Computed values

Q: What does r²SCAN give for a configurationally random alloy of Nb3Sn0.25Rh0.75 (space group Pm-3n)?
A: The ΔH_f is -0.28 eV atom⁻¹.

Task: estimate the r²SCAN result for a configurationally random alloy of Gd0.625Y0.375TaO4 (space group C2/c).
Answer: ΔH_f -3.53 eV atom⁻¹

Task: estimate the r²SCAN result for a configurationally random alloy of Cu2V0.5As1.5O7 (space group C2/c).
Answer: ΔH_f -1.30 eV atom⁻¹

Q: What does r²SCAN give for a configurationally random alloy of Ti2.25Zr0.75Si (space group P42/n)?
A: The ΔH_f is -0.51 eV atom⁻¹.

Q: What does r2SCAN+U give for a random alloy of Gd0.25Y0.75VO3 (space group Pnma)?
A: The ΔH_f is -3.27 eV atom⁻¹.

Task: estimate the r²SCAN result for a configurationally random alloy of V0.75Ta0.25B2 (space group P6/mmm).
Answer: ΔH_f -0.74 eV atom⁻¹

Q: What does r²SCAN give for TbRh2B2C (space group I4/mmm)?
A: The ΔH_f is -0.69 eV atom⁻¹.

Q: What does r²SCAN give for a configurationally random alloy of ScSi0.233Ga0.767 (space group Cmcm)?
A: The ΔH_f is -0.73 eV atom⁻¹.

Q: What does r²SCAN give for Han blue (BaCuSi4O10)?
A: The ΔH_f is -2.81 eV atom⁻¹.

Task: estimate the r²SCAN result for a random alloy of ZnSi0.875Ge0.125N2 (space group Pna21).
Answer: ΔH_f -0.89 eV atom⁻¹

Task: estimate the r2SCAN+rVV10 result for NiAu2Bi4 (space group R-3m).
Answer: ΔH_f 0.05 eV atom⁻¹

Q: What does r²SCAN give for a configurationally random alloy of Zn0.636Cd0.364S (space group F-43m)?
A: The ΔH_f is -0.90 eV atom⁻¹.